r2SCAN+rVV10 gives U3NaCs3S8 (R-3m) a principal EFG component Vzz at the Cs site of -13.5 ×10²¹ V/m², a η of the EFG at Cs of 0.72, an abs(CQ) for Cs of 1.12 MHz, a highest Cs NQR frequency of 0.226 MHz, a principal EFG component Vzz at the Na site of 0.43 ×10²¹ V/m² and a η of the EFG at Na of 0.00.
r²SCAN gives Bi2CmO4I (P4/mmm) a principal EFG component Vzz at the Bi site of -17.4 ×10²¹ V/m², a η of the EFG at Bi of 0.00, an abs(CQ) for Bi of 178 MHz, a highest Bi NQR frequency of 29.6 MHz, a principal EFG component Vzz at the O site of 7.01 ×10²¹ V/m² and a η of the EFG at O of 0.82.
r²SCAN predicts that MnCoAl2 (P4/mmm) has a principal EFG component Vzz at the Mn site of 3.96 ×10²¹ V/m², a η of the EFG at Mn of 0.00, an abs(CQ) for Mn of 31.6 MHz, a highest Mn NQR frequency of 9.48 MHz, a principal EFG component Vzz at the Co site of 1.15 ×10²¹ V/m² and a η of the EFG at Co of 0.00.
r²SCAN gives K2TlBiF6 (R3) a principal EFG component Vzz at the Tl site of -0.74 ×10²¹ V/m², a η of the EFG at Tl of 0.00, a principal EFG component Vzz at the Bi site of -16.3 ×10²¹ V/m², a η of the EFG at Bi of 0.00, an abs(CQ) for Bi of 167 MHz and a highest Bi NQR frequency of 27.8 MHz.
r²SCAN predicts that MgZn(TeO3)2 (C2/c) has a principal EFG component Vzz at the Mg site of 2.84 ×10²¹ V/m², a η of the EFG at Mg of 0.38, an abs(CQ) for Mg of 13.7 MHz, a highest Mg NQR frequency of 4.00 MHz, a principal EFG component Vzz at the Zn site of 5.98 ×10²¹ V/m² and a η of the EFG at Zn of 0.34.
r²SCAN gives InCu2LaSi (P4/nmm) a principal EFG component Vzz at the La site of 7.32 ×10²¹ V/m², a η of the EFG at La of 0.00, an abs(CQ) for La of 36.5 MHz, a highest La NQR frequency of 7.82 MHz, a principal EFG component Vzz at the In site of -8.73 ×10²¹ V/m² and a η of the EFG at In of 0.00.
r²SCAN gives CoFe4 (C2/m) a principal EFG component Vzz at the Co site of 2.18 ×10²¹ V/m², a η of the EFG at Co of 0.01, an abs(CQ) for Co of 22.1 MHz and a highest Co NQR frequency of 4.74 MHz.
r2SCAN+rVV10 predicts that Al2CuAgTe4 (I-42m) has a principal EFG component Vzz at the Al site of 0.42 ×10²¹ V/m², a η of the EFG at Al of 0.00, an abs(CQ) for Al of 1.48 MHz, a highest Al NQR frequency of 0.445 MHz, a principal EFG component Vzz at the Te site of -23.6 ×10²¹ V/m² and a η of the EFG at Te of 0.77.